{"formula": "Sr3AlSb3", "sg": "Cmce", "xc": "r2SCAN+SOC", "remark": "The undoped crystal's own electrons and holes change the coefficient by 10 μV/K or more up to 10¹⁹ per cm³ at 900 K, and the second set's often at heavier doping and lower temperature too. Those values hang on the gap, and on giving electrons and holes the same relaxation time. r2SCAN usually makes a gap too narrow. HSE06 gives these bands a gap of 0.83 eV", "Seebeck coefficient along c at zero doping and T = 300 K [uV/K]": -1}
{"formula": "IrSF", "sg": "P3m1", "xc": "HSE06+SOC", "900 K thermoelectric power (TEP) without doping [uV/K]": 38}
{"formula": "BaSrCu2S2F2", "sg": "P4mm", "xc": "r2SCAN+SOC", "900 K thermoelectric power (TEP) without doping [uV/K]": -638}
{"formula": "CdBeTe2", "sg": "Cm", "xc": "r2SCAN+SOC", "900 K thermoelectric power (TEP) without doping [uV/K]": -148}
{"formula": "Ge2As2Te5", "sg": "P-3m1", "xc": "HSE06+SOC", "300 K thermoelectric power (TEP) without doping [uV/K]": 12, "600 K thermoelectric power (TEP) without doping [uV/K]": -17, "900 K thermoelectric power (TEP) without doping [uV/K]": -47}
{"formula": "Ta2Co2AlSb", "sg": "I-42d", "xc": "HSE06+SOC", "a-axis Seebeck coefficient αa (undoped, T = 600 K) [uV/K]": 46}
{"formula": "Cu3GaAl2Se6", "sg": "C2", "xc": "HSE06+SOC", "900 K thermoelectric power (TEP) without doping [uV/K]": -705}
{"formula": "SrAg4Sb2", "sg": "R-3m", "xc": "HSE06+SOC", "a-axis Seebeck coefficient αa (undoped, T = 300 K) [uV/K]": -2}
{"formula": "Bi2TeSe2", "sg": "R3m", "xc": "r2SCAN+SOC", "remark": "The undoped crystal's own electrons and holes change the coefficient by 10 μV/K or more up to 10¹⁸ per cm³ at 300 K, up to 10¹⁹ at 600 K and up to 10²⁰ at 900 K, and the second set's often at heavier doping and lower temperature too. Those values, of which some even have their sign reversed, hang on the gap, and on giving electrons and holes the same relaxation time. r2SCAN usually makes a gap too narrow. HSE06 gives these bands a gap of 0.05 eV", "600 K thermoelectric power (TEP) without doping [uV/K]": -6, "900 K thermoelectric power (TEP) without doping [uV/K]": -6}
{"formula": "BiInS2", "sg": "R-3m", "xc": "r2SCAN+SOC", "remark": "The undoped crystal's own electrons and holes change the coefficient by 10 μV/K or more up to 10²¹ per cm³ at 300 K, up to 10²¹ at 600 K and up to 10²¹ at 900 K, and the second set's often at heavier doping and lower temperature too. Those values, of which some even have their sign reversed, hang on the overlap, and on giving electrons and holes the same relaxation time. r2SCAN can close a real gap. HSE06 gives these bands no gap", "300 K thermoelectric power (TEP) without doping [uV/K]": -1}
{"formula": "orthorhombic CuS", "xc": "HSE06+SOC", "Seebeck coefficient along c at zero doping and T = 600 K [uV/K]": 7, "Seebeck coefficient along c at zero doping and T = 900 K [uV/K]": 13}
{"formula": "Ba5SrTe6", "sg": "C2/m", "xc": "HSE06+SOC", "900 K thermoelectric power (TEP) without doping [uV/K]": -311}
{"formula": "Rb5InPb8", "sg": "R-3m", "xc": "r2SCAN+SOC", "remark": "The undoped crystal's own electrons and holes change the coefficient by 10 μV/K or more up to 10¹⁹ per cm³ at 600 K and up to 10²⁰ at 900 K, and the second set's often at heavier doping and lower temperature too. Those values hang on the gap, and on giving electrons and holes the same relaxation time. r2SCAN usually makes a gap too narrow. HSE06 gives these bands a gap of 0.50 eV", "a-axis Seebeck coefficient αa (undoped, T = 600 K) [uV/K]": -27, "a-axis Seebeck coefficient αa (undoped, T = 900 K) [uV/K]": 8, "Seebeck coefficient along c at zero doping and T = 900 K [uV/K]": -68}
{"formula": "Hf3Ir5B2", "sg": "P4/mbm", "xc": "HSE06+SOC", "Seebeck coefficient along c at zero doping and T = 600 K [uV/K]": -1, "Seebeck coefficient along c at zero doping and T = 900 K [uV/K]": -2}
{"formula": "Ba3P4", "sg": "Fdd2", "xc": "r2SCAN+SOC", "remark": "The undoped crystal's own electrons and holes change the coefficient by 10 μV/K or more up to 10¹⁸ per cm³ at 600 K and up to 10¹⁹ at 900 K, and the second set's often at heavier doping and lower temperature too. Those values, of which some even have their sign reversed, hang on the gap, and on giving electrons and holes the same relaxation time. r2SCAN usually makes a gap too narrow. HSE06 gives these bands a gap of 1.09 eV", "Seebeck coefficient along c at zero doping and T = 300 K [uV/K]": 127}
{"formula": "SnBS3", "sg": "P21/c", "xc": "r2SCAN+SOC", "thermoelectric power of the undoped crystal along its lowest-resistivity direction at 900 K [uV/K]": -896, "thermoelectric power of the undoped crystal along its second-best conducting axis at 900 K [uV/K]": -578}